Computed values

PBEsol+D3 gives rhombohedral ZnHgSeTe(11-20) surface [R3m] (film thickness 4.3 Å) an ionization energy of 5.42 eV.